formula; symmetry; functional; d_min(In–first shell) [Å]; longest In bond length in the first coordination shell [Å]
indium gallium aluminum nitride (InGa3Al2N6); Cm; PBEsol; 2.083; 2.131